{"compound": "hydroxylated monoclinic HfO2(001), with 7.6 bridging OH per nm²", "system": "reaction O-H* + O-HfCl3* → (O)2HfCl2* + HCl (later ligand exchange; following O-H* + HfCl4 → O-HfCl3* + HCl; the grafted Hf is bonded to two O and one OH of the surface; one surface proton has also moved), 1.06 nm² cell", "method": "r2SCAN+rVV10", "remark": "this method missed its lab check on barriers; may be largely strain; the saddle may be that of another motion", "energy barrier [eV]": 1.49, "reverse barrier from an intermediate [eV]": 0.76, "max(E_j − E_i) over all states i and later states j of the reaction path, including the desorbed state [eV]": 1.89}
{"compound": "Si", "space_group": "Fd-3m", "system": "ordered alloy with Be on 1 of 16 Si sites, neutral Si15Be cell of symmetry F-43m, in shear on (111) along [11-2], other stresses relaxed", "method": "r²SCAN", "strain along the plane normal under 1.4% shear [%]": 0.0, "strain along the plane normal under 3.5% shear [%]": 0.0, "strain along the plane normal under 7% shear [%]": -0.1, "strain along the plane normal under 10.5% shear [%]": -0.3, "strain along the plane normal under 14% shear [%]": -0.5, "strain along the plane normal under 17.5% shear [%]": -0.6}
{"compound": "a-Al2O3 slab with 7.2 surface OH per nm²", "system": "reaction O-[C4H12NSi]* + HfCl4 → O-HfCl3* + [C4H12NSi]Cl at a full inhibitor layer of bis(dimethylamino)dimethylsilane (bound by SiMe2(NMe2)2 + H* → SiC4H12N* + C2H7N; 1.8 per nm²), less one molecule per cell,, lateral cell area 1.11 nm², under 10 Pa of gas", "method": "transition-state theory on ωB97M-V//r2SCAN+rVV10", "remark": "not checked against measurements; an unconfirmed saddle; one patch of a glass that a learned potential made; the slab has a lower form; with estimated vibrations", "log10 of the site-normalized net reaction rate in s⁻¹ at 150 °C, with competing channels neglected": -19.8, "log10 of the site-normalized net reaction rate in s⁻¹ at 250 °C, with competing channels neglected": -13.6, "log10 of the site-normalized net reaction rate in s⁻¹ at 350 °C, with competing channels neglected": -9.3}
{"compound": "Al3Cu2", "space_group": "P-3m1, #164", "system": "Cu vacancy (V_Cu)", "method": "PBEsol + transition-state theory with r2SCAN vibrations", "remark": "the same calculation in r2SCAN missed its lab check on diffusion in compounds; a lower path may exist", "log10 of the defect diffusivity in the basal plane in cm²/s at 300 °C": -14.2}
{"compound": "gaseous RhMeCl2", "system": "name: dichloro(methyl)rhodium", "method": "CCSD(T)//ωB97X-D3(BJ)", "remark": "not checked against measurements; a ground state's spin is unsure", "vertical ionisation energy (VIE) [eV]": 9.63, "adiabatic ionization potential [eV]": 9.45, "VEA [eV]": 3.18, "adiabatic electron affinity [eV]": 3.33}
{"compound": "amorphous In-Ga-Zn oxide (In:Ga:Zn = 1:3:6)", "system": "Ga atom (neighbours O at 1.81, 1.84 and 1.85 Å; H at 1.73 Å; nearest metal Zn at 2.95 Å; 1.73 Å from the defect) at an O vacancy holding two H (charge +2; as one H on metal and a hydroxyl; the missing O was bonded to 1 In, 1 Ga and 2 Zn; nearest metals Ga at 1.9 Å, Zn at 2.0 Å, Zn at 2.2 Å, In at 3.1 Å and Ga at 3.5 Å)", "method": "r²SCAN", "remark": "such values missed their lab check; a learned potential made the glass", "⁷¹Ga quadrupolar coupling constant C_Q [MHz]": 26.6, "EFG asymmetry parameter η": 0.18}
{"compound": "reaction TiBr* + H* → Ti* + HBr* on Si-terminated TiSi(210) (axes b < c < a)", "method": "RPBE//rev-vdW-DF2", "remark": "this method puts whole depositions too far uphill", "reaction energy with each species adsorbed separately [eV]": 2.21}
{"compound": "capacitor at V = 0 (film: wurtzite Al0.67Sc0.33N (0001), both electrodes: TiN (111) with Ti termination)", "system": "8 cation planes thick, ordered alloy with zigzag chains of the rarer cation, rock-salt TiN strained to fit the film, abrupt single-domain model, with 2/3 N added for each outermost cation at its top interface, at the top electrode", "method": "r2SCAN+rVV10", "remark": "this method missed its lab check; the electrode is strained by up to 5.6%; an electrode reconstructed; includes any change in the interface's bonding", "switching-induced shift of the electron injection barrier (P away from minus toward the electrode) [eV]": 0.10, "ferroelectric modulation of the electron barrier height after scaling to a thick film (polarisation away from minus towards the electrode) [eV]": 0.10, "λ_eff of the electrode/film interface [Å]": 0.004}
{"compound": "amorphous In-Zn oxide (In:Zn = 1:1)", "system": "Zn atom (neighbours O at 1.90, 1.97, 1.99 and 2.20 Å; nearest metal Zn at 2.91 Å; 2.77 Å from the defect) at an O vacancy (charge +2; the missing O was bonded to 2 In and 1 Zn; nearest metals In at 2.0 Å, In at 2.1 Å, Zn at 2.8 Å, Zn at 3.3 Å and Zn at 3.5 Å)", "method": "HSE06 on r2SCAN geometries", "remark": "such values missed their lab check; a learned potential made the glass", "⁶⁷Zn NMR quadrupolar coupling parameter C_Q [MHz]": 19.8, "EFG asymmetry parameter η": 0.55}
{"compound": "Ru", "space_group": "P63/mmc", "system": "(30-31) surface, unreconstructed, terrace ending in a close pair of planes, vicinal to (10-10), second lowest-energy edge termination in PBEsol, whose least coordinated atom is Ru with 6 neighbours", "method": "RPBE on rescaled PBEsol geometries", "remark": "not checked against measurements", "surface energy per unit area [J m⁻²]": 2.94}
{"compound": "a Si dangling bond (backed by two O and one Si) near the interface of SiO2 on Si(001) (model 2)", "system": "0.9 Å into the amorphous SiO2 from interface 1, total charge 0, reaction: Si-H + H2O → Si-OH + H2", "method": "r2SCAN+rVV10 + transition-state theory with a kT/h prefactor", "remark": "one path at one site in one model; not checked against measurements", "log10(k_f/s⁻¹) with zero-point energy correction at 125 °C": -3.5, "log10(k_f/s⁻¹) with zero-point energy correction at 400 °C": 3.4}
{"compound": "underdense amorphous InGaZnO4 of density 5.53 g/cm³", "system": "In atom (bonded to 5 O at 2.10 to 2.18 Å), pristine, quenched model 2", "method": "r2SCAN with semicore states", "remark": "such values missed their lab check, which had only other elements; a learned potential made the glass", "¹¹⁵In quadrupole coupling C_Q (eQV_zz/h) [MHz]": 191}
{"compound": "the gas-phase dissociative ionization e⁻ + GaMe(SH) → Ga(SH)⁺ + CH3 + 2 e⁻", "method": "PBE0-D3(BJ)//ωB97X-D3(BJ)", "remark": "not checked against measurements", "thermochemical threshold E_th(0 K) [eV]": 10.01}
{"compound": "the MnP-type NiSi(010) / 4 atomic planes of bcc Mo(110) / MnP-type NiSi(010) junction", "system": "listed from the bottom up, matched at 3:13:3 surface cells, strained by up to 3.3%, each crystal's close-packed rows turned from the last one's by 1° then 1°", "method": "r2SCAN + Landauer transport", "remark": "this method missed its lab check on sharp joins of pure metals; an idealized interface; a lower structure may exist", "RA product [fΩ m²]": 2.83, "⟨R⟩, average electron reflection probability [%]": 62.2, "specific Landauer conductance (per unit area) [×10¹⁵ S/m²]": 0.2200}
{"compound": "Hf in place of one W atom 2.2 Å below the W(110) surface", "method": "rev-vdW-DF2", "remark": "this method missed its lab check on pure metals", "substitution energy of Hf for W relative to bulk Hf and bulk W [eV]": -0.29, "solute segregation energy (zero at the corresponding site 4.4 Å deep, negative where this site is more stable) [eV]": 0.04}
{"compound": "gaseous IrCl3⁺", "system": "doublet, cation of: iridium trichloride", "method": "ωB97X-D3(BJ)", "remark": "a ground state's spin is unsure", "vibrational wavenumber in the harmonic approximation (mode 1 out of 6, lowest first) [cm-1]": 51, "vibrational wavenumber in the harmonic approximation (mode 2 out of 6, lowest first) [cm-1]": 55, "vibrational wavenumber in the harmonic approximation (mode 3 out of 6, lowest first) [cm-1]": 121, "vibrational wavenumber in the harmonic approximation (mode 4 out of 6, lowest first) [cm-1]": 448, "vibrational wavenumber in the harmonic approximation (mode 5 out of 6, lowest first) [cm-1]": 482, "vibrational wavenumber in the harmonic approximation (mode 6 out of 6, lowest first) [cm-1]": 494}
{"compound": "boron nitride (BN)", "space_group": "F-43m, #216", "system": "H-vacancy pair (H_i–V_B), energetically preferred configuration in each charge state", "method": "HSE06", "remark": "not checked against measurements", "P_min (q = -2, E_F at VBM), lowest principal value of the elastic dipole tensor P_ij (P > 0 for expansion) [eV]": 3.3, "middle eigenvalue of the elastic dipole tensor, charge state -2, E_F at the valence band maximum (positive for lattice expansion) [eV]": 9.3, "largest principal value of the elastic dipole tensor in charge state -2 with the Fermi level at the VBM (positive for lattice expansion) [eV]": 9.3}
{"compound": "amorphous indium gallium oxide with an atomic In:Ga ratio of 1:1", "system": "O atom (neighbours In at 2.17 Å (which has 5 O), In at 2.18 Å (4 O), In at 2.25 Å (6 O), In at 2.51 Å (6 O); 2.57 Å from the defect) at an O vacancy holding one H (charge +1; as H on metal; the missing O was bonded to 3 In; nearest metals In at 2.0 Å, In at 2.1 Å, In at 2.5 Å, Ga at 3.2 Å and In at 3.5 Å)", "method": "HSE06 on r2SCAN geometries", "remark": "such values missed their lab check; a learned potential made the glass", "oxygen-17 quadrupolar coupling C_Q [MHz]": 3.16, "EFG asymmetry parameter η": 0.70}
{"compound": "amorphous Al2O3 on amorphous InGa3Zn2O8", "system": "Al atom (bonded to 5 O at 1.75 to 2.07 Å; 2.2 Å from the defect's centre; 2.9 Å into the amorphous Al2O3 from the interface) at an O vacancy (charge +2; 5.2 Å into the amorphous Al2O3 from the interface) in a stack", "method": "PBEsol ΔSCF on HSE06 geometries", "remark": "atoms' shifts narrowly missed their lab check; one small model of the interface; the frozen core made Al's shifts 12% off in test molecules", "Al 2p chemical shift relative to the same atom in the absence of the defect [eV]": 0.87, "Al 2p chemical shift due to initial-state effects, relative to the same atom in the defect-free system [eV]": 0.89, "final-state relaxation contribution to the Al 2p BE shift vs. the same atom with no defect [eV]": -0.02}
{"compound": "splitting of surface-bound TaF into adsorbed tantalum and fluorine atoms on Si-terminated TaSi2(10-12)", "method": "RPBE//rev-vdW-DF2", "remark": "this method puts whole depositions too far uphill", "reaction energy with each species adsorbed separately [eV]": 1.37}
{"compound": "gaseous AlI3", "system": "10 Pa in 100 Pa of N2", "method": "unimolecular rate theory on r2SCAN-D4//PBE0-D3(BJ)", "remark": "the same calculation in ωB97M-V missed its lab check on main-group rates; faster routes may be missing", "log10 of the upper-bound overall first-order rate of one-step unimolecular decomposition in s⁻¹ at 100 °C": -29.5, "log10 of the upper-bound overall first-order rate of one-step unimolecular decomposition in s⁻¹ at 200 °C": -20.4, "log10 of the upper-bound overall first-order rate of one-step unimolecular decomposition in s⁻¹ at 300 °C": -14.8, "log10 of the upper-bound overall first-order rate of one-step unimolecular decomposition in s⁻¹ at 400 °C": -10.9}
{"compound": "methyl-functionalized amorphous SiO2 (model of SiOCH) with 2.8 Si-CH3/nm² and 1.4 OH/nm²", "system": "reaction O-H* + AsH3 → O-AsH2* + H2, slab cell with a surface area of 1.45 nm²", "method": "optB88-vdW//r2SCAN+rVV10", "remark": "r2SCAN+rVV10 missed its lab check on barriers; one patch of a glass that a learned potential made; the slab may have a lower form", "surface reaction barrier starting from the adsorbed state [eV]": 2.56, "TS energy relative to separated reactants [eV]": 2.10}
{"compound": "gas-phase reaction MoCp(allyl)(CO)2 + H2 → MoCpH(CO)2 + propene", "method": "PBE0-D3(BJ)", "remark": "not checked against measurements; a ground state's spin is unsure", "ΔH_rxn at 298 K [kJ mol⁻¹]": 136.2, "ΔS_rxn at 298 K and 1 bar [J/(mol K)]": 80}
{"compound": "isolated Ge⁰–Ba⁰ atom pair", "system": "lowest-energy state found, with respect to the isolated atoms", "method": "scalar-relativistic r2SCAN", "remark": "not checked against measurements", "interatomic potential at 0.3 Å [eV]": 10435.7, "interatomic potential at 0.35 Å [eV]": 7076.0, "interatomic potential at 0.4 Å [eV]": 4915.3, "interatomic potential at 0.45 Å [eV]": 3452.5, "interatomic potential at 0.5 Å [eV]": 2506.0, "interatomic potential at 0.6 Å [eV]": 1416.8}